We ran r2SCAN on Sc₂HfTiIr₄ (P4/mmm, #123) and found that its average volume per atom is 16.4 Å³/atom.